formula	symmetry	system	theory	remark	result
hydroxylated α-Al2O3(0001), with 15.3 bridging OH per nm²	-	band of the bend of OH bonded to two Al (one mode per cell) at the reacting site before the step O-MoCl4* + H2O → O-MoCl3(OH)* + HCl (earlier: MoCl5 binds at O-H and loses Cl as HCl), 1.4 nm² cell	DFT (PBEsol)	such values missed their lab check in r2SCAN+rVV10	harmonic vibrational wavenumber ν̃ 853 cm^-1
antimony-doped Ga$_2$O$_3$ in the α (R-3c) phase (Sb on 3.12% of Ga sites, 1.3×10²¹ Sb atoms per cm³)	-	neutral dopants in a periodic supercell, undoped r2SCAN lattice parameters, without SOC	r2SCAN meta-GGA	not checked against measurements	zone-folding-corrected conduction-band group velocity relative to the undoped band's, at the Fermi level that one electron per dopant would give 0.94; spectral weight of the unfolded conduction band at the hypothetical E$_F$ for n = N$_{dopant}$ 86 %; proportion of conduction-band wavefunction weight on Sb sites at E$_F$ assuming one electron per dopant 2.4 %; pre-doping CB weight on the replaced atom at E$_F$ for 1 e⁻ per dopant 1.6 %
Si(110) surface with each topmost Si atom bonded to one F atom	-	etch step (*Si)(*SiF)SiF2 + H2O(g) → (*Si)SiF2(OH) + *SiHF (H2O breaking the Si-Si chain bond; once the site has reacted with 1 F2), 1.25 nm² slab model	r²SCAN+rVV10	this method missed its lab check on barriers	reaction barrier measured from the adsorbed initial state 1.57 eV; E$_{TS}$ (relative to separated reactants) 1.04 eV; energy barrier for the reverse reaction 1.95 eV
reaction Hf(NH2)CpCl* + H* → Hf(NH2)(Cp)* + HCl* on Hf/N-terminated HfN(100)	-	-	harmonic transition-state theory on optB88-vdW//rev-vdW-DF2	the same calculation in rev-vdW-DF2 missed its lab check on barriers; freeing the products takes more than this barrier; probably too high; only an estimate, as no saddle converged; a reactant or product has no intact minimum	log10 of the forward rate constant in s⁻¹ at 200 °C, per site at unit coverages -16.6; log10 of the forward rate constant in s⁻¹ at 300 °C, per site at unit coverages -11.2; log10 of the forward rate constant in s⁻¹ at 400 °C, per site at unit coverages -7.4
BH$_2$OC(CF$_3$)(CHC(CF$_3$)(O))* → BHOC(CF$_3$)(CHC(CF$_3$)(O))* + H* on Ir(100)	-	-	rev-vdW-DF2	this method missed its lab check	transition-state energy relative to the gas-phase reactant -1.79 eV
unsupported (111) nanosheet comprising 5 cationic layers of orthorhombic Pbcn-Hf$_{0.5}$Zr$_{0.5}$O$_2$	-	indexed with a = 4.9 Å, b = 5.7 Å, c = 5.2 Å, alternating Hf/Zr layers, coverage of 1 HF per 48 Å² surface cell on each side	one-shot HSE06 on r²SCAN+rVV10 orbitals and geometries	this method missed its lab check; it may have no barrier to the lower form; sensitive to the arrangement of H; only metastable; the k-mesh can miss a band edge	ionisation energy from the bulk band edge (face with the higher vacuum level) 8.80 eV; bulk-referenced IP of the surface with the lower vacuum energy 8.71 eV
a-SiO$_2$ with OH coverage of 4.1 nm⁻²	-	surface O atom (bonded to Si, and to Zr of the adsorbate; 0.2 Å below the adsorbate-free surface's top heavy atom; one of 3 alike) beside the adsorbed product of the step O-H* + (O)2Zr(NMe2)2* → (O)3Zr(NMe2)* + HNMe2 (earlier: Zr(NMe2)4 binds at O-H and loses NMe2 as HNMe2, then the grafted group loses NMe2 as HNMe2 to another O-H), at a coverage of 0.69/nm²	r²SCAN ΔSCF on r²SCAN+rVV10 geometries	its lab check passed, but had no case like this; one small patch, and a learned potential made the glass; the surface is metastable, as it has a lower form; the product may have lower forms	O 1s binding energy (referenced to the vacuum level of the adsorbate-free surface, calibrated to one measured line) 536.87 eV; ΔBE(O 1s) vs. the substrate peak -1.33 eV; initial-state O 1s chemical shift referenced to the substrate signal -0.79 eV; final-state contribution to the O 1s core-level shift relative to the substrate peak -0.54 eV
Al(CH3CH(CH2)CH3)3 adsorbed on Al/Cu-terminated θ-CuAl2(101)	-	-	detailed balance with unit sticking on optB88-vdW//rev-vdW-DF2	the same calculation in rev-vdW-DF2 missed its lab check on binding energies; some starts fell apart, so it may be short-lived	lg(k$_{des}$/s⁻¹) at T = 200 °C 4.4; lg(k$_{des}$/s⁻¹) at T = 300 °C 6.7; lg(k$_{des}$/s⁻¹) at T = 400 °C 8.3
bixbyite In2O3	Ia-3	Rh on In's site, on the In site with 6 O neighbours at a mean 2.18 Å, net spin 1 μB at charge +1 and 0 μB at charge 0	HSE06 hybrid DFT	the host also self-traps holes; such energies were too low in their lab check	vertical PL energy, valence band hole captured by the defect at q = 0 0.74 eV; vertical excitation energy from the VBM to the defect level, initial charge state +1 2.09 eV
the reaction MoF6* → MoF5* + F* on Mo(321) precovered with 7.2 CO per nm²	-	1.11 nm² cell	rev-vdW-DF2	this method missed its lab check on clean surfaces' barriers; the layer rearranges into a higher form than its reference, and a lower one may exist; an adsorbed state may be short-lived	forward activation barrier from the adsorbed reactant 0.15 eV
substitutional Ag on the Co site at the coincidence-site interface of Si-terminated CoSi$_2$(111) and Ta-terminated WC-structured TaN(0001)	-	solute on the most compressed Co site, one per 0.86 nm², 7:12 cell match, 10.9° rotation, TaN strain -2.2% and -2.2%	r2SCAN meta-GGA	not checked against measurements; an idealized interface, with no sites tried inside the TaN; the solute relaxes over 1 Å off that site	energy change on moving the solute from a substitutional site in bulk CoSi$_2$ to the segregation site 0.68 eV
amorphous indium gallium zinc oxide with an atomic ratio of In:Ga:Zn = 3:2:1	-	Ga atom (with a share of the trapped electrons; neighbours O at 1.86, 1.88 and 1.95 Å; nearest metal Ga at 2.60 Å; 1.54 Å from the defect) at an O vacancy (charge 0; the missing O was bonded to 1 In and 2 Ga; nearest metals Ga at 1.5 Å, Ga at 1.7 Å, In at 2.7 Å, Ga at 3.3 Å and Zn at 3.6 Å)	LAK on r²SCAN geometries	such values missed their lab check; a learned potential made the glass; the sign means little, as η is near 1	⁷¹Ga quadrupolar coupling constant C_Q 19.9 MHz; η (EFG) 0.91